Computed values

With DFT-r2SCAN, we obtain for the (113) surface plane of In5IrSc (P4/mmm, tetragonal) a surface energy of 0.82 J/m2.
Calculations on Pt2ZrCaAs2 (P63/mmc, hexagonal) with DFT-r2SCAN yield a volume of 19.8 Å³/atom.
Calculations on Pd7Ge (Fm-3m, cubic) with DFT-r2SCAN yield a density of 11.44 g/cm³, an energy above competing phases of 48 meV/atom, a cohesive energy of 4.26 eV/atom and a states at Fermi level of 1.21 per eV per atom.
With the study of adsorption in HSE06+D4 (starting from r2SCAN's structures), we obtain for the (010) surface plane of AlVB (Cmcm, orthorhombic) an adsorption energy of O by HSE06+D4 of -1.44 eV.
Calculations on AlFe2Tm (P63/mmc, hexagonal) with DFT-r2SCAN yield a shear modulus of 53 GPa and a Young's modulus of 135 GPa.
Calculations on titanium oxide sulfate (Pnma, orthorhombic) with r2SCAN+rVV10 yield a calculated band gap of 2.61 eV.
With DFT-r2SCAN, we obtain for the (10-13) surface of LiMgPt2Al2 (P-3m1) a surface energy of 1.35 J/m2.
Calculations on CaHf(BO3)2 (R-3) with DFT-HSE06 yield an energy of formation of -3.08 eV/atom.
With DFT-r2SCAN, we obtain for TlCu3S3 (Pm-3n) a volume of 19.1 Å³/atom.
With DFT-r2SCAN, we obtain for the (12-32) surface plane of MoMg3O6 (R-3, rhombohedral) (remark: perhaps lowered by a distortion) a surface energy of 1.04 J/m2.
Calculations on Bi2CaO4 (C2/c, monoclinic) with the study of doping limits (r2SCAN, against HSE06's band edges) yield a n-type doping limit below the conduction-band bottom of 0.77 eV and a p-type doping limit above the valence-band top of 1.42 eV.
Calculations on GaBiO3 (Pcca, orthorhombic) with an optimally tuned hybrid (PBE-based, with a spin-orbit correction) yield a calculated excess of the least direct gap over the band gap, by the optimally tuned hybrid of 0.06 eV.
Calculations on the (20-1) surface of MnMo2S4 (C2/m) with HSE06, as a correction to r2SCAN+rVV10 yield an ionisation energy by HSE06 of 5.09 eV and an electron affinity by HSE06 at the most stable face of 4.06 eV.
Calculations on VMn2Ge (Fm-3m, cubic) (double counting: fixed, kelvin: 600) with r2SCAN+DMFT at 600 K with a fixed double counting yield a magnetic ions' share of the states at the poorer edge of the gap by DMFT, taken as 0 if there is no gap or a wide band sets it of 0.00 %.
Calculations on Au4Pd7Dy (P-1, triclinic) with DFT-r2SCAN yield a volume of 16.5 Å³/atom.
With r2SCAN+rVV10, we obtain for V5B6 (Cmmm, orthorhombic) a net moment of 0.00 μB/atom.
Calculations on Ba3Ge2B6O16 (P-1, triclinic) with r2SCAN, with faces that a learned potential relaxed and DFT didn't yield a formation energy of a 5 nm particle, from slabs that a learned potential relaxed and DFT didn't of -2.602 eV per atom.
With DFT-r2SCAN, we obtain for the (203) surface plane of TaHf2C3 (Pnma, orthorhombic) a surface energy of 1.76 J/m2.
With r2SCAN+U, we obtain for Ca8La8Co7InNb8O48 (P1) a density of 5.75 g/cm³ and an energy above competing phases of 17 meV/atom.
With DFT-r2SCAN, we obtain for Ti2Tb2O5S2 (I4/mmm, tetragonal) an energy of formation of -3.22 eV/atom.
Calculations on the (0001) surface plane of alpha-dirhodium trioxide (slab: large) with the study of adsorption in HSE06 (starting from r2SCAN's structures) yield an adsorption energy of H2O by HSE06 of -0.85 eV, an adsorption energy of NH3 by HSE06 of -1.14 eV and an adsorption energy of H2O less that of NH3 by HSE06 of 0.29 eV.
Calculations on AlMo24V12C24 (R-3, rhombohedral) (nonmagnetic calculation) with DFT-r2SCAN yield an energy of formation of -0.20 eV/atom.
With DFT-r2SCAN, we obtain for the (001) surface plane of MgAg2SiTe4 (I-42m, tetragonal) (remark: may be polar) a surface energy of 0.74 J/m2.
With DFT-r2SCAN, we obtain for LaCo2Ge2 (I4/mmm) an energy of the cheapest swap of two unlike atoms of 2.12 eV.